First-principles data

compound	space group	system	method	remark	result
tetragonal BiAsO4	I41/amd	same cell size and shape as BiTaO4	HSE	-	⟨d_NN⟩ 1.850 Å
trigonal ordered Ba0.5Sr0.5Sc2O4	P-31m	same cell size and shape as BaSrAl4O8	HSE	-	⟨d_NN⟩ 1.985 Å; average distance from the Sc site to its 4 nearest neighbors 1.887 Å
trigonal TlNiAlF6	P312	(0001) in-plane biaxial strain of +3.6%, no out-of-plane cell relaxation	HSE	-	⟨d_NN⟩ 1.984 Å; minimum first-shell distance around F 1.839 Å; maximum first-shell bond length around fluorine 2.063 Å
tetragonal Ta2MnPt9	P4/mmm	same cell size and shape as Zr2MnPt9	r²SCAN	-	⟨d_NN⟩ 2.757 Å; average distance from the Ta site to its 12 nearest neighbors 2.808 Å
orthorhombic Zr4Ti2BSb2	Amm2	(100) in-plane biaxial strain of +2%, no out-of-plane cell relaxation	r²SCAN	-	⟨d_NN⟩ 2.714 Å; minimum first-shell distance around Zr 2.579 Å; maximum first-shell bond length around zirconium 3.131 Å
hexagonal Ca3Au2AgAl3	P-62m	same cell size and shape as Ca3Au2AgIn3	r²SCAN	-	⟨d_NN⟩ 2.947 Å; average distance from the Al site to its 4 nearest neighbors 2.915 Å
MnFe6Al5	Cmmm	-3% biaxial strain in the (001) plane, other dimensions held	GGA-PBEsol	-	⟨d_NN⟩ 2.380 Å; minimum first-shell distance around Mn 2.368 Å; maximum first-shell bond length around manganese 2.381 Å
tetragonal MgPdAu6	I4/mmm	(001) in-plane biaxial strain of -2.4%, no out-of-plane cell relaxation	r²SCAN	-	⟨d_NN⟩ 2.791 Å; minimum first-shell distance around Pd 2.790 Å; maximum first-shell bond length around palladium 2.809 Å
monoclinic Sn3Ge2Si7	Cm	uniaxial ε_[001] = +2.4%, ε_⊥ = 0	r²SCAN	-	⟨d_NN⟩ 2.449 Å; minimum first-shell distance around Sn 2.560 Å; maximum first-shell bond length around tin 2.776 Å
cubic ScPtCuSn	F-43m	same cell size and shape as ScPtCuGa	r²SCAN	-	⟨d_NN⟩ 2.713 Å; average distance from the Sn site to its 8 nearest neighbors 2.713 Å
tetragonal TaNbPd	P4/nmm	(001) in-plane biaxial strain of -4.5%, no out-of-plane cell relaxation	r²SCAN	-	⟨d_NN⟩ 2.667 Å; minimum first-shell distance around Nb 2.723 Å; maximum first-shell bond length around niobium 3.265 Å
TaMnSe5	P21/m	+1.5% uniaxial strain along [010], other dimensions held	rVV10	not the ground state	⟨d_NN⟩ 2.553 Å; minimum first-shell distance around Se 2.487 Å; maximum first-shell bond length around selenium 2.809 Å